Compound  Case  Functional  Remark  Result
clean, distorted cubic TaN(100) surface  surface Ta atom (bonded to 5 N, and to Cl of the adsorbate; 0.7 Å below the adsorbate-free surface's top heavy atom) beside intact adsorbed SiMe3Cl, coverage 0.65 per nm²  PBEsol ΔSCF on r²SCAN+rVV10 geometries  its lab check passed, but had no case like this; the thin slab distorts; the surface is metastable, as it has a lower form; the slab is probably too thin, so it may be 0.4 eV off; its calibration, in a metal, may not carry over; at best metastable, as a reacted form is lower  Ta 4f7/2 core-level binding energy relative to EF (calibrated against one experimental peak) 23.82 eV
bare Ta(110)  surface Ta atom (bonded to 10 Ta, and to O of the adsorbate; level with the adsorbate-free surface's top heavy atom; one of 2 alike) beside reacted MeOH (split into CH3O (on Ta) and H (on Ta)), coverage 0.81 per nm²  r²SCAN ΔSCF on r²SCAN+rVV10 geometries  other products may be lower  Ta 4f7/2 core-level binding energy relative to EF (calibrated against one experimental peak) 22.05 eV; Ta 4f7/2 chemical shift referenced to the substrate's own Ta 4f7/2 line 0.49 eV; Ta 4f7/2 initial-state shift vs. the substrate line 0.59 eV; Ta 4f7/2 core-level shift from the substrate line (final-state part only) -0.10 eV